Ge5Si3 (Cm), uniaxial [010] strain of -2% by DFT-PBE => volume 22.2 Å³ per atom
Ru4Ge3Si (R3) by DFT-r2SCAN (remark: doubtful: it includes the strain energy of another functional's geometry) => formation energy -0.36 eV per atom
ScAlB2N4 (Pm) by PET-OMat-S (machine-learned potential) => formation energy -1.05 eV per atom
ZnGa6SiN8 (Pm) by DFT-PBEsol => hole mass (harmonic mean over directions) 0.818 m_e
In2GaAs3 (P3m1) by PET-MAD-S 1.6 (machine-learned potential) => formation energy -0.38 eV per atom
SrIn2As2 (P63/mmc), -1.2% uniaxial strain along [11-20] by DFT-r2SCAN => lowest optical phonon at the zone centre (negative if imaginary) 33.15 cm⁻¹
TaSiC2 (R3m) by DFT-PBEsol => formation energy 0.10 eV per atom
MgSn3Cd2O6 (P4mm) by DFT-r2SCAN => electron effective mass 1.19 electron masses
ReSTe, sheet by rev-vdW-DF2 => density of states within about 0.2 eV of the Fermi level 0.842 states/eV per atom, mean in-plane Young's modulus of the sheet 86.81 N/m
WTiSe4, freestanding sheet by DFT-PBEsol => calculated band gap 0.00 eV
LuScSi2O7 (C2) by DFT-PBEsol => shear modulus (Hill average) 68.05 GPa, Young's modulus (Hill average) 178.4 GPa, Poisson's ratio (Hill average) 0.311, longitudinal speed of sound in a polycrystal 7.103 km/s, transverse speed of sound in a polycrystal 3.723 km/s
InAlP2 (P3m1) by DFT-PBEsol => hole mass (harmonic mean over directions) 0.275 m_e